Relaxed structures from a DFT study of these cases:
- B on Si's site with added H near the interface of nitrided SiO2 on 4H-SiC(11-20)
- B on Si's site near the interface of nitrided SiO2 on 4H-SiC(11-20)

They can include metastable forms and reference structures, such as a clean host or a free molecule. Learned potentials proposed many of the starting structures, and made any amorphous part.

A periodic cell (BC68H4N12O60Si106, charge +1), relaxed in r2SCAN:
251
Lattice="10.6618 0 0 0 10.0772 0 0.2082 1.0451 27.3764" pbc="T T T"
Si 2.636 0.172 0.591
C 2.727 2.133 0.559
Si 0.952 2.883 0.63
Si 8.018 0.403 0.72
Si 9.952 5.389 0.674
Si 6.199 7.818 0.706
C 6.304 9.692 0.699
Si 6.27 2.856 0.776
Si 4.589 5.289 0.771
Si 0.935 7.844 0.767
N 7.855 2.153 0.909
N 0.877 4.645 0.853
N 6.213 4.608 0.898
N 4.625 7.04 0.908
N 10.01 7.138 0.901
N 1.007 9.607 0.851
C 0.044 2.131 2.132
C 8.936 4.67 2.123
C 3.619 9.662 2.127
Si 0.076 0.242 2.165
Si 5.377 0.266 2.193
C 5.35 2.149 2.244
Si 3.584 2.747 2.196
Si 8.914 2.78 2.17
C 3.584 4.644 2.219
Si 1.821 5.277 2.198
Si 7.167 5.288 2.193
C 1.874 7.157 2.221
C 7.204 7.175 2.155
Si 3.646 7.756 2.204
Si 8.98 7.802 2.177
C 8.963 9.703 2.156
Si 2.72 0.222 3.704
Si 8.071 0.251 3.728
C 2.696 2.121 3.727
C 8.066 2.154 3.749
Si 0.92 2.755 3.717
C 0.936 4.647 3.749
Si 9.823 5.286 3.72
Si 6.299 7.802 3.731
C 0.94 9.69 3.74
C 6.287 9.694 3.728
Si 6.274 2.77 3.757
C 6.285 4.664 3.76
Si 4.495 5.278 3.756
C 4.517 7.179 3.767
C 9.83 7.187 3.752
Si 0.958 7.797 3.751
Si 0.061 0.243 5.277
Si 5.395 0.242 5.264
C 0.051 2.136 5.276
C 5.382 2.137 5.289
Si 3.601 2.755 5.27
Si 8.941 2.765 5.283
C 3.605 4.644 5.292
C 8.94 4.654 5.275
Si 1.827 5.277 5.281
Si 7.166 5.288 5.286
C 1.841 7.174 5.291
C 7.176 7.181 5.284
Si 3.621 7.8 5.286
Si 8.95 7.804 5.284
C 3.615 9.689 5.265
C 8.946 9.692 5.277
C 2.717 2.137 6.822
C 8.048 2.14 6.828
Si 0.941 2.761 6.813
Si 6.272 2.767 6.817
C 0.942 4.648 6.826
C 6.275 4.656 6.83
Si 4.497 5.282 6.822
Si 9.832 5.284 6.812
C 4.504 7.178 6.831
C 9.836 7.178 6.826
Si 0.951 7.801 6.819
Si 6.281 7.802 6.818
C 0.948 9.689 6.828
C 6.28 9.689 6.811
Si 2.722 10.321 6.807
Si 8.057 10.323 6.81
Si 5.387 10.324 8.334
C 5.379 2.142 8.354
C 10.713 2.136 8.361
Si 3.602 2.765 8.361
Si 8.939 2.761 8.358
C 8.939 4.649 8.36
C 3.606 4.652 8.364
Si 1.83 5.284 8.357
Si 7.169 5.288 8.356
C 1.839 7.177 8.357
C 7.175 7.181 8.37
Si 3.615 7.804 8.359
Si 8.95 7.8 8.359
C 3.61 9.694 8.358
C 8.947 9.689 8.358
Si 10.723 10.32 8.366
C 2.708 2.141 9.915
C 8.041 2.138 9.907
Si 0.929 2.759 9.901
Si 6.269 2.769 9.877
C 0.939 4.648 9.902
C 6.273 4.663 9.9
Si 4.496 5.288 9.892
Si 9.826 5.276 9.896
C 4.515 7.182 9.894
C 9.838 7.17 9.902
Si 0.966 7.796 9.896
Si 6.282 7.803 9.909
C 0.95 9.685 9.922
C 6.28 9.696 9.872
Si 2.72 10.319 9.901
Si 8.06 10.319 9.89
C 10.703 2.13 11.446
C 5.367 2.182 11.419
Si 8.921 2.74 11.449
C 3.62 4.672 11.438
Si 1.831 5.276 11.435
Si 7.149 5.27 11.446
C 1.88 7.182 11.419
Si 8.964 7.787 11.444
C 8.951 9.686 11.431
Si 5.372 10.34 11.361
Si 3.57 2.776 11.461
C 8.923 4.641 11.452
C 7.143 7.214 11.491
Si 3.687 7.794 11.454
C 3.609 9.7 11.455
Si 10.732 10.307 11.474
B 6.373 7.357 12.91
C 6.295 10.006 12.913
C 8.006 2.126 13.041
C 2.666 2.153 13.05
Si 0.886 2.723 13.022
Si 6.237 2.764 12.987
C 0.936 4.629 12.986
C 6.263 4.635 13.011
Si 4.497 5.292 13.002
Si 9.847 5.277 12.967
C 4.735 7.199 12.988
C 9.912 7.163 12.961
Si 1.03 7.796 12.976
Si 2.715 10.342 13.015
Si 8.117 10.277 12.994
C 0.959 9.68 13.083
N 7.256 7.099 14.113
N 2.109 7.12 14.198
N 10.563 1.992 14.329
N 5.219 2.192 14.295
N 3.495 4.648 14.313
N 8.999 9.558 14.332
Si 1.89 5.403 14.414
Si 8.872 7.794 14.381
Si 5.343 10.516 14.423
Si 3.627 2.902 14.49
C 8.985 4.656 14.542
Si 7.218 5.356 14.465
Si 3.708 7.815 14.455
C 3.68 9.688 14.475
Si 8.988 2.753 14.564
Si 10.598 10.31 14.576
H 3.155 9.994 15.391
O 6.372 10.109 15.579
O 0.894 5.241 15.714
O 9.506 7.098 15.73
H 8.395 2.254 15.821
O 6.456 4.935 15.818
Si 9.941 5.512 15.921
O 4.258 7.316 15.891
O 3.12 2.54 16.005
O 0.431 9.873 16.084
O 4.154 4.683 17.131
Si 5.737 5.046 17.25
Si 6.413 10.014 17.172
Si 3.326 3.328 17.434
O 9.522 5.049 17.407
Si 4.659 7.593 17.434
O 5.151 9.119 17.62
O 7.794 9.34 17.589
Si 0.536 9.969 17.726
O 6.408 1.419 17.757
O 5.852 6.559 17.79
O 0.392 1.448 18.099
O 1.889 3.587 18.09
O 6.407 3.989 18.257
O 1.966 9.443 18.264
O 3.416 7.334 18.427
O 4.216 2.498 18.51
O 10.09 9.139 18.581
Si 5.826 2.555 18.722
Si 0.931 2.658 19.014
Si 9.856 5.014 18.994
Si 8.535 9.275 19.023
O 0.421 6.032 19.306
Si 2.749 8.498 19.333
O 10.298 3.524 19.435
O 7.885 8.015 19.792
O 8.601 5.484 19.908
O 8.268 10.584 19.946
O 3.962 9.277 20.055
O 6.301 2.31 20.226
O 1.797 2.143 20.27
O 1.785 7.894 20.483
Si 0.656 6.776 20.734
Si 8.425 6.859 20.774
Si 7.207 1.191 20.973
O 9.898 7.396 21.224
Si 4.563 9.761 21.473
O 6.149 10.13 21.458
Si 2.347 1.819 21.742
O 3.742 1.026 21.81
O 1.034 5.698 21.886
O 7.46 6.625 22.037
O 8.054 1.952 22.126
O 1.178 0.956 22.468
O 4.299 8.578 22.541
O 2.651 3.151 22.617
O 9.687 4.103 22.637
O 7.006 4.213 22.937
Si 8.329 3.271 23.038
Si 0.184 5.144 23.155
Si 6.838 5.789 23.295
O 5.303 6.299 23.56
Si 4.942 7.876 23.843
O 10.18 6.356 23.965
O 6.395 8.528 24.057
Si 1.025 10.834 24.066
Si 2.32 3.383 24.184
O 1.212 4.538 24.237
O 10.137 10.711 24.435
O 1.913 9.579 24.523
O 8.59 2.785 24.569
O 7.691 5.977 24.671
O 1.652 2.051 24.814
O 8.891 8.254 25.045
O 7.563 10.521 25.022
O 3.606 3.738 25.082
Si 9.1 6.654 25.108
O 4.014 8.216 25.141
Si 8.9 1.33 25.19
Si 7.436 8.93 25.195
Si 2.855 9.167 25.767
Si 4.048 3.993 26.609
O 9.541 6.121 26.576
O 6.914 8.394 26.625
O 3.397 10.488 26.614
O 9.179 1.318 26.78
O 5.6 3.475 26.828
H 0.412 3.616 26.776
O 4.114 5.621 26.842
O 1.893 8.366 26.798
H 5.974 11.082 27.183

A periodic cell (BC68H4N12O60Si106, charge +1), relaxed in HSE06:
251
Lattice="10.6618 0 0 0 10.0772 0 0.2082 1.0451 27.3764" pbc="T T T"
Si 2.632 0.163 0.618
C 2.722 2.122 0.587
Si 8.015 0.395 0.742
Si 0.95 2.872 0.658
Si 9.952 5.379 0.693
Si 6.199 7.807 0.733
C 6.304 9.68 0.727
Si 6.262 2.842 0.804
Si 4.591 5.273 0.802
Si 0.94 7.835 0.788
N 7.845 2.141 0.939
N 0.873 4.633 0.876
N 6.21 4.592 0.925
N 4.631 7.023 0.939
N 10.018 7.125 0.927
N 1.007 9.595 0.88
C 8.935 4.657 2.139
C 3.619 9.647 2.147
Si 0.075 0.228 2.188
Si 5.376 0.252 2.218
C 0.039 2.116 2.153
Si 3.58 2.732 2.217
Si 8.91 2.766 2.191
C 3.581 4.629 2.242
Si 1.818 5.261 2.218
Si 7.166 5.271 2.215
C 1.878 7.141 2.238
C 7.209 7.159 2.178
Si 3.649 7.74 2.226
Si 8.984 7.787 2.197
C 8.963 9.689 2.173
C 5.343 2.133 2.268
Si 2.719 0.205 3.721
Si 8.07 0.235 3.742
C 2.692 2.104 3.744
Si 0.917 2.738 3.733
Si 9.823 5.269 3.732
Si 6.299 7.786 3.747
C 6.288 9.676 3.748
C 8.062 2.137 3.767
Si 6.271 2.753 3.774
C 0.935 4.631 3.764
C 6.285 4.647 3.776
Si 4.495 5.26 3.773
C 4.521 7.161 3.788
C 9.833 7.17 3.767
Si 0.959 7.781 3.764
C 0.939 9.673 3.758
Si 0.061 0.226 5.291
Si 5.393 0.225 5.28
C 0.049 2.118 5.289
C 5.38 2.118 5.302
Si 3.599 2.735 5.282
Si 8.94 2.746 5.295
C 3.605 4.626 5.304
C 8.941 4.635 5.283
Si 1.829 5.258 5.291
Si 7.168 5.265 5.298
C 1.845 7.155 5.302
C 7.18 7.16 5.304
Si 3.62 7.784 5.3
Si 8.953 7.787 5.294
C 3.614 9.671 5.28
C 8.946 9.674 5.29
C 2.715 2.118 6.831
C 8.047 2.119 6.836
Si 0.941 2.741 6.821
Si 6.27 2.742 6.825
C 0.944 4.63 6.832
C 6.276 4.632 6.833
Si 4.498 5.259 6.829
Si 9.835 5.261 6.816
C 4.505 7.157 6.846
C 9.841 7.156 6.83
Si 0.954 7.783 6.825
Si 6.27 7.789 6.82
C 0.948 9.67 6.838
C 6.277 9.67 6.83
Si 2.721 10.303 6.819
Si 8.056 10.303 6.82
C 5.376 2.117 8.356
C 10.716 2.116 8.366
Si 3.602 2.744 8.367
Si 8.94 2.734 8.365
C 3.61 4.634 8.367
C 8.945 4.624 8.359
Si 7.171 5.242 8.357
Si 1.834 5.26 8.359
C 7.192 7.141 8.377
C 1.842 7.156 8.361
Si 3.613 7.788 8.369
Si 8.963 7.785 8.354
C 3.607 9.675 8.37
C 8.946 9.667 8.364
Si 5.38 10.309 8.35
Si 10.724 10.302 8.374
C 2.715 2.127 9.92
C 8.042 2.11 9.906
Si 0.937 2.738 9.902
Si 6.26 2.718 9.886
C 0.949 4.628 9.898
C 6.268 4.609 9.88
Si 9.837 5.24 9.888
Si 4.5 5.262 9.895
C 9.86 7.142 9.877
C 4.512 7.163 9.916
Si 0.99 7.788 9.899
Si 6.242 7.824 9.867
C 0.949 9.672 9.93
C 6.275 9.681 9.892
Si 2.726 10.309 9.913
Si 8.059 10.299 9.892
C 7.338 7.066 11.198
C 5.379 2.111 11.423
C 10.708 2.114 11.439
C 8.944 4.6 11.432
C 3.63 4.662 11.438
Si 7.168 5.183 11.402
Si 1.843 5.259 11.426
C 1.881 7.168 11.421
Si 9.045 7.818 11.424
C 8.94 9.682 11.438
Si 5.39 10.279 11.442
Si 8.924 2.705 11.454
Si 3.595 2.756 11.463
Si 3.67 7.805 11.478
C 3.604 9.69 11.461
Si 10.726 10.303 11.48
Si 9.851 5.268 12.938
C 9.915 7.16 12.936
C 2.664 2.146 13.04
C 8 2.096 13.02
Si 0.887 2.717 13.007
Si 6.243 2.744 12.959
C 0.935 4.62 12.966
C 6.258 4.64 12.965
Si 4.5 5.321 12.99
C 4.683 7.228 13.03
Si 1.027 7.794 12.968
C 6.275 9.568 12.973
Si 2.705 10.341 13.008
Si 8.038 10.264 13.003
C 0.95 9.679 13.082
B 6.138 7.946 13.283
N 7.247 7.22 13.963
N 5.226 2.134 14.241
N 2.064 7.107 14.205
N 10.553 2.014 14.309
N 3.498 4.638 14.29
Si 8.892 7.854 14.341
N 9.004 9.588 14.322
Si 1.883 5.381 14.395
Si 7.207 5.427 14.357
Si 5.342 10.446 14.374
Si 8.964 2.768 14.51
Si 3.647 2.883 14.463
C 8.957 4.69 14.499
Si 3.621 7.838 14.482
C 3.643 9.698 14.483
Si 10.59 10.341 14.566
H 3.134 10.048 15.39
O 6.344 10.101 15.578
O 6.425 5.137 15.728
O 0.863 5.235 15.679
O 9.471 7.118 15.683
H 8.387 2.297 15.784
Si 9.917 5.534 15.882
O 4.196 7.349 15.911
O 3.161 2.551 15.991
O 0.423 9.915 16.078
O 4.16 4.718 17.08
Si 5.732 5.115 17.179
Si 6.378 10.032 17.169
Si 3.349 3.36 17.407
O 9.516 5.113 17.383
Si 4.617 7.629 17.449
O 5.106 9.156 17.621
O 7.743 9.343 17.607
O 6.404 1.441 17.733
Si 0.522 9.999 17.719
O 5.819 6.602 17.788
O 0.415 1.475 18.104
O 1.914 3.604 18.068
O 6.447 4.023 18.115
O 1.932 9.441 18.27
O 4.252 2.57 18.497
O 3.396 7.355 18.456
O 10.056 9.187 18.556
Si 5.863 2.619 18.665
Si 0.942 2.699 19
Si 9.853 5.058 18.967
Si 8.511 9.311 19.023
O 0.418 6.061 19.313
O 10.3 3.565 19.383
Si 2.72 8.519 19.351
O 7.886 8.056 19.814
O 8.598 5.523 19.881
O 8.26 10.627 19.936
O 3.924 9.314 20.063
O 6.361 2.412 20.167
O 1.779 2.212 20.285
O 1.767 7.913 20.506
Si 0.644 6.789 20.748
Si 8.42 6.881 20.771
Si 7.204 1.265 20.942
O 9.888 7.404 21.236
O 6.119 10.224 21.409
Si 4.548 9.817 21.462
O 3.719 1.069 21.806
Si 2.329 1.866 21.751
O 1.018 5.713 21.901
O 7.453 6.633 22.027
O 8.04 2.001 22.115
O 1.168 0.994 22.478
O 4.324 8.636 22.538
O 2.647 3.184 22.638
O 9.672 4.133 22.674
O 6.992 4.242 22.959
Si 8.312 3.299 23.054
Si 0.176 5.169 23.178
Si 6.833 5.821 23.298
O 5.3 6.341 23.552
Si 4.94 7.916 23.841
O 10.185 6.382 23.993
O 6.395 8.549 24.078
Si 1.01 10.864 24.073
Si 2.314 3.406 24.204
O 1.208 4.562 24.252
O 10.124 10.743 24.444
O 1.887 9.607 24.541
O 8.559 2.79 24.577
O 7.691 6.011 24.668
O 1.639 2.076 24.821
O 3.595 3.747 25.112
Si 9.099 6.673 25.128
O 3.996 8.248 25.126
O 8.888 8.271 25.08
O 7.554 10.528 25.053
Si 8.884 1.344 25.207
Si 7.431 8.94 25.223
Si 2.837 9.185 25.773
Si 4.042 3.987 26.639
O 9.536 6.129 26.593
O 6.905 8.398 26.646
O 3.383 10.493 26.633
O 9.166 1.333 26.794
H 0.415 3.609 26.801
O 1.89 8.374 26.809
O 5.59 3.465 26.858
O 4.114 5.611 26.875
H 5.972 11.069 27.213

A periodic cell (BC68H4N12O60Si106, charge +1), relaxed in HSE06:
251
Lattice="10.6618 0 0 0 10.0772 0 0.2082 1.0451 27.3764" pbc="T T T"
Si 2.621 0.163 0.611
C 2.711 2.123 0.58
Si 0.937 2.873 0.65
Si 8.003 0.396 0.736
Si 9.938 5.38 0.69
Si 6.185 7.81 0.727
C 6.291 9.683 0.718
Si 6.251 2.844 0.8
Si 4.579 5.276 0.797
Si 0.927 7.835 0.777
N 7.835 2.141 0.929
N 0.86 4.633 0.866
N 6.198 4.594 0.919
N 4.618 7.025 0.93
N 10.004 7.127 0.917
N 0.995 9.596 0.867
C 0.026 2.118 2.143
C 8.921 4.658 2.133
C 3.607 9.648 2.139
Si 0.063 0.229 2.178
Si 5.363 0.254 2.211
Si 3.568 2.734 2.211
Si 8.898 2.767 2.184
C 3.567 4.631 2.235
Si 1.804 5.263 2.208
Si 7.152 5.275 2.21
C 1.865 7.143 2.226
C 7.195 7.161 2.167
Si 3.635 7.742 2.219
Si 8.97 7.789 2.188
C 8.951 9.691 2.165
C 5.331 2.136 2.261
Si 2.706 0.206 3.713
Si 8.056 0.238 3.734
C 2.678 2.105 3.736
Si 0.904 2.74 3.723
Si 9.808 5.272 3.726
Si 6.286 7.787 3.74
C 0.926 9.675 3.746
C 6.274 9.679 3.738
C 8.049 2.14 3.758
Si 6.258 2.756 3.769
C 0.919 4.633 3.753
C 6.27 4.65 3.771
Si 4.481 5.263 3.768
C 4.506 7.163 3.78
C 9.818 7.172 3.757
Si 0.944 7.782 3.751
Si 0.047 0.228 5.278
Si 5.381 0.227 5.273
C 5.367 2.122 5.296
C 10.697 2.12 5.277
Si 3.586 2.738 5.274
Si 8.925 2.75 5.287
C 3.589 4.628 5.297
C 8.924 4.639 5.276
Si 1.813 5.26 5.279
Si 7.151 5.272 5.294
C 1.829 7.157 5.284
C 7.161 7.166 5.29
Si 3.606 7.784 5.294
Si 8.934 7.789 5.284
C 3.602 9.673 5.27
C 8.932 9.677 5.28
C 2.704 2.118 6.824
C 8.033 2.125 6.828
Si 0.927 2.743 6.807
Si 6.257 2.75 6.821
C 0.925 4.631 6.817
C 6.259 4.639 6.833
Si 4.482 5.262 6.823
Si 9.815 5.268 6.808
C 4.489 7.158 6.84
C 9.819 7.162 6.823
Si 0.934 7.784 6.802
Si 6.262 7.788 6.82
C 0.936 9.671 6.823
C 6.265 9.676 6.816
Si 2.711 10.302 6.809
Si 8.04 10.31 6.809
C 10.698 2.117 8.349
Si 1.814 5.261 8.338
C 1.823 7.155 8.332
Si 8.915 7.787 8.339
Si 5.38 10.311 8.343
C 5.371 2.129 8.361
Si 3.594 2.743 8.357
Si 8.924 2.746 8.354
C 3.592 4.633 8.364
C 8.919 4.634 8.351
Si 7.147 5.271 8.357
C 7.144 7.163 8.368
Si 3.6 7.781 8.365
C 3.605 9.669 8.36
C 8.933 9.675 8.351
Si 10.708 10.306 8.351
Si 0.907 7.783 9.825
C 2.7 2.106 9.905
C 8.038 2.127 9.905
Si 0.921 2.73 9.879
Si 6.261 2.75 9.89
C 0.912 4.618 9.87
C 6.266 4.651 9.91
Si 4.487 5.256 9.892
Si 9.799 5.259 9.879
C 4.498 7.154 9.936
C 9.799 7.156 9.87
Si 6.272 7.802 9.909
C 0.941 9.669 9.905
C 6.277 9.679 9.871
Si 2.719 10.295 9.892
Si 8.055 10.311 9.882
C 1.787 7.145 11.313
C 5.383 2.111 11.426
C 10.702 2.115 11.427
Si 3.588 2.714 11.439
Si 8.915 2.745 11.444
C 3.592 4.602 11.411
C 8.908 4.646 11.443
Si 1.813 5.229 11.373
Si 7.13 5.311 11.447
Si 3.533 7.786 11.404
Si 8.977 7.802 11.413
C 8.958 9.688 11.426
Si 5.424 10.267 11.414
Si 10.727 10.3 11.45
C 7.132 7.228 11.497
C 3.616 9.665 11.454
C 0.933 4.594 12.938
Si 9.851 5.277 12.937
Si 1.014 7.79 12.85
B 6.793 7.949 12.883
C 6.352 9.549 12.925
C 2.672 2.097 13.034
C 8.016 2.134 13.024
Si 0.896 2.689 12.984
Si 6.246 2.766 12.962
C 6.22 4.691 13.005
Si 4.396 5.193 12.991
C 9.93 7.168 12.957
Si 2.729 10.307 12.992
Si 8.096 10.303 12.982
C 3.861 6.997 13.128
C 0.978 9.655 13.075
N 2.363 6.989 13.921
N 7.331 7.244 14.084
N 5.266 2.071 14.237
N 10.578 2.011 14.306
N 3.487 4.497 14.318
Si 1.927 5.273 14.337
N 9.038 9.61 14.322
Si 5.438 10.387 14.348
Si 7.235 5.476 14.381
Si 8.947 7.867 14.4
Si 3.668 2.763 14.477
Si 8.991 2.784 14.516
C 8.993 4.703 14.52
C 3.692 9.728 14.505
Si 10.62 10.34 14.563
Si 3.705 7.928 14.663
H 3.239 10.159 15.406
O 0.942 5.377 15.629
O 6.358 10.008 15.599
O 9.574 7.157 15.734
H 8.419 2.297 15.788
O 6.478 5.163 15.765
Si 9.973 5.564 15.882
O 3.21 2.448 16.019
O 4.145 7.367 16.078
O 0.468 9.9 16.072
O 4.212 4.664 17.066
Si 5.777 5.083 17.2
Si 6.44 10.003 17.186
Si 3.405 3.306 17.408
O 9.634 5.097 17.381
Si 4.677 7.613 17.603
O 7.827 9.349 17.601
O 6.456 1.426 17.708
O 5.2 9.127 17.73
Si 0.567 9.974 17.718
O 5.852 6.55 17.861
O 0.475 1.447 18.115
O 1.966 3.576 18.055
O 6.498 3.99 18.125
O 1.976 9.379 18.24
O 4.303 2.534 18.511
O 3.477 7.342 18.629
O 10.112 9.168 18.576
Si 5.915 2.585 18.666
Si 1.004 2.676 19.005
Si 9.927 5.048 18.976
Si 8.563 9.289 19.033
O 0.475 6.062 19.345
O 10.37 3.553 19.392
Si 2.729 8.543 19.415
O 7.913 8.023 19.785
O 8.648 5.5 19.863
O 8.301 10.588 19.965
O 3.885 9.421 20.102
O 6.412 2.378 20.165
O 1.853 2.189 20.281
O 1.753 7.959 20.557
Si 0.661 6.8 20.783
Si 8.434 6.852 20.757
Si 7.243 1.24 20.962
O 9.887 7.391 21.246
O 6.142 10.216 21.43
Si 4.561 9.851 21.504
Si 2.358 1.878 21.774
O 3.765 1.111 21.903
O 1.04 5.729 21.934
O 7.446 6.605 21.995
O 8.074 1.993 22.125
O 1.184 0.998 22.471
O 4.326 8.632 22.533
O 2.622 3.219 22.639
O 9.678 4.147 22.678
O 6.996 4.23 22.954
Si 8.325 3.3 23.06
Si 0.18 5.179 23.2
Si 6.832 5.811 23.283
O 5.3 6.336 23.538
Si 4.939 7.909 23.839
O 10.186 6.398 24
O 6.393 8.547 24.067
Si 1.014 10.863 24.067
Si 2.306 3.415 24.213
O 1.196 4.566 24.284
O 10.126 10.746 24.433
O 1.889 9.604 24.53
O 8.571 2.797 24.583
O 7.691 6.014 24.648
O 1.642 2.074 24.817
O 7.552 10.534 25.032
O 3.595 3.75 25.108
Si 9.091 6.68 25.129
O 3.991 8.242 25.12
O 8.879 8.277 25.08
Si 8.886 1.343 25.203
Si 7.422 8.947 25.216
Si 2.832 9.181 25.769
Si 4.035 3.989 26.638
O 9.517 6.129 26.591
O 6.887 8.406 26.635
O 3.376 10.49 26.625
O 9.157 1.324 26.79
H 0.404 3.607 26.793
O 1.877 8.373 26.797
O 5.582 3.467 26.852
O 4.104 5.614 26.868
H 5.959 11.073 27.204
